Computed values

AlH3 (space group R-3c), -0.8% biaxial strain in the (0001) plane / PBEsol / average electron effective mass: 0.32 m_e
K₂SiBrI₅ (space group I4mm, no. 107) / r²SCAN / average electron effective mass: 0.29 m_e
ZnCdS₂ (space group P3m1, no. 156), +1.5% uniaxial strain along [1-100], other dimensions held / GLLB-SC / average electron effective mass: 0.18 m_e
W₅S₆Se₄ (space group Cm, no. 8), -2.4% biaxial strain in the (001) plane, other dimensions held / PBE+D3(BJ) (remark: doubtful) / average electron effective mass: 0.46 m_e